With PBEsol+D3(BJ), we obtain for MgZnHg2SeTe3 in Pmm2 (remark: doubtful: it includes the strain energy of another functional's geometry) an enthalpy of mixing ΔH_mix from the Pmm2 end members MgZn3SeTe3 and MgHg3SeTe3 of 7.909 meV atom⁻¹.